Calculated properties

Task: estimate the GGA-PBEsol result for CdMgS2 (cadmium magnesium sulfide) (P3m1, #156).
Answer: volume 23.7 Å³/atom